HSE06 ΔSCF on r2SCAN+rVV10 geometries predicts that an F atom (bonded to Xe) of intact adsorbed XeF2 on F/a-HfO$_2$ at 6.7 F atoms nm⁻² (coverage 0.84 × 10¹⁴ cm⁻²) (remark: its lab check passed, but had no case like this; one small patch, and a learned potential made the glass; the surface is metastable, as it has a lower form; at best metastable, as a reacted form is lower; less sure, as electrons probably drifted into a level that the hole pulls down) has a BE(F 1s) relative to E$_{vac}$ of the surface prior to adsorption (single-line experimental calibration) of 691.09 eV.
transition-state theory on RPBE//r2SCAN+rVV10 gives the reaction O-SnI3* + H2O → O-SnI2(OH)* + HI (co-reactant's ligand exchange; following O-H* + SnI4 → O-SnI3* + HI; the grafted Sn is bonded to one O of the surface) on α-cristobalite SiO2(101) with 4.9 single silanols per nm² (1.63 nm² cell) (remark: r2SCAN+rVV10 missed its lab check on barriers; the saddle may be that of another motion) a log10 of the reaction rate per free site (s⁻¹) from the gas phase at 1 Torr and 100 °C of -10.9, a log10 of the reaction rate per free site (s⁻¹) from the gas phase at 1 Torr and 200 °C of -8.5, a log10 of the reaction rate per free site (s⁻¹) from the gas phase at 1 Torr and 300 °C of -7.0 and a log10 of the reaction rate per free site (s⁻¹) from the gas phase at 1 Torr and 400 °C of -5.9.